Compound, Method, Result
orthorhombic Sr3Sn2O7(100) with a cubic YPt3(100) overlayer, r2SCAN+rVV10, shortest distance across the interface 2.26 Å; interface dipole 2.62 eV
"rhombohedral LaAlO3(01-12) with a tetragonal TiAl(001) overlayer, fit 3", r2SCAN+rVV10, shortest distance across the interface 2.06 Å
zinc-blende BeTe(110) with a hexagonal Ho(10-10) overlayer, r2SCAN+rVV10, shortest distance across the interface 2.70 Å; interface dipole -0.438 eV
cubic Si(100) with a hexagonal WN(10-10) overlayer, r2SCAN+rVV10, shortest distance across the interface 1.80 Å; interface dipole 0.387 eV